DFT results

compound  space group  case  theory  remark  result  expt.
AlIn2GaTe4  I222  -  DFT-PBEsol  -  volumetric mass density 6.181 g cm⁻³; mean distance to the closest neighbouring atom 2.863 Å; length of lattice vector a 6.861 Å; unit-cell parameter b 8.059 Å; lattice constant c 8.132 Å; avg. distance from In to its 4 NNs 3.103 Å  -
HgIn2S4  Fd-3m  -  DFT-PBE  -  harmonic mean of the directional hole effective masses 0.865 mₑ  -
Ag  R-3m  (11-20) surface, 5.7 Å film  SCC-DFTB (tight binding)  -  E_surf 1.2 J/m2  Ag (Fm-3m): mean surface energy = 1.14 J/m²
BiSbSeTe2  R3m  two-dimensional crystal, 3-layer slab  DFT-HSE06  doubtful  EA 4.1 eV  -
InSbSe3  -  sheet  DFT-PBEsol  doubtful  EA 5.1 eV  -
PdNiSi2 (palladium nickel silicide)  Pmc21  (010) surface, d_slab = 5.8 Å  DFT-PBE  doubtful: it includes the strain energy of another functional's geometry  E_surf 1.7 J/m2  -
ordered In0.25Ga0.75P  Cm  (010) surface, d_slab = 9.8 Å  MS2  -  ionisation energy 5.5 eV  -
Ti5Nb2N7  C2/m  neutral N vacancy (site 1 of 4), 42-atom cell, from the pure elements  DFT-PBE  -  ΔE_f 2.0 eV  -
PtSSe  P21/m  two-dimensional crystal, layer number N = 1  PBE+D3(BJ)  -  EA 4.4 eV  -
Nb-W-Mo compound NbW2Mo  Imm2  (010) surface, d_slab = 9.1 Å  DFT-PBE  -  vacuum work function 4.6 eV  -
D022 tantalum trialuminide  I4/mmm  (100) surface, d_slab = 7.7 Å  PET-MAD-S 1.6 (machine-learned potential)  -  E_surf 2.2 J/m2  -
Hf2CO  R-3m  -  MACE-MPA-0 (machine-learned potential)  -  G_H 110.2 GPa; aggregate Young's modulus Y (VRH) 281.9 GPa; single-crystal elastic constant C11 381.4 GPa; single-crystal elastic constant C12 145.1 GPa; single-crystal elastic constant C13 119.9 GPa; single-crystal elastic constant C33 385.6 GPa  -
rock-salt lead selenide  -  neutral antisite Pb on the Se sublattice, supercell of 32 atoms  DFT-PBE  -  mean radial shift ⟨Δr⟩ of the defect's first neighbours (negative if inward) 0.092 Å; maximum host-atom displacement 0.092 Å  -
face-centered tetragonal indium  -  (001) surface, d_slab = 14.0 Å  LDA (VWN)+SOC  -  near-Fermi-level density of states (DOS, window half-width ≈ 0.2 eV) 0.506 states/eV per atom  -
ordered Zr0.5Ti0.5O2  Pmc21  -  DFT-PBE  -  length of lattice vector a 3.902 Å; unit-cell parameter b 9.436 Å; lattice constant c 6.199 Å  -
HfSSe  P3m1  -  PW91  -  calculated bandgap 0.6 eV  -
Ag-Ir compound Ag3Ir  Pm-3m  -  DFT-PBE  -  near-Fermi-level density of states (DOS, window half-width ≈ 0.4 eV) 0.780 states/eV per atom; polarization-averaged intraband plasma energy 5.505 eV; bulk resistivity × MFP, directional mean 8.771 10⁻¹⁶ Ω m²; mixing enthalpy (reference states: Ir and Ag, both in space group Fm-3m) 411.3 meV per atom  -
Sn2GeSeTe2  P3m1  (11-20) surface, 6.4 Å film  HSE06@PBE  -  calculated bandgap 0.6 eV  -
Nb3TiO8 (niobium titanium oxide)  Cmmm  -  MACE-MPA-0 (machine-learned potential)  -  mean atomic volume 12 A^3/atom  -
BaHfO2 (barium hafnium oxide)  R3m  (11-20) surface, d_slab = 7.3 Å  DFT (LDA)  -  near-Fermi-level density of states (DOS, window half-width ≈ 0.2 eV) 0.639 states/eV per atom  -
Co2NiSi6 (cobalt nickel silicide)  C2/m  -  DFT-PBE  -  near-Fermi-level density of states (DOS, window half-width ≈ 0.4 eV) 0.235 states/eV per atom  -
anhydrite (CaSO4)  Cmcm  (100) surface, 10.5 Å film  DFT-PBEsol  -  E_surf 0.3 J/m2  -
half-Heusler ScNiSb  -  Co dopant on a Ni site, 1-in-16 replacement  DFT-PBEsol  -  length of lattice vector a 6.031 Å; average of the 8 shortest interatomic distances from the doping site 2.588 Å; ΔV/V (per-atom volumes) -0.006 %  -
ordered Sn0.5Ge0.5O2  P2  -  DFT-PBEsol  doubtful: it includes the strain energy of another functional's geometry  formation energy per atom -1.4 eV/atom  -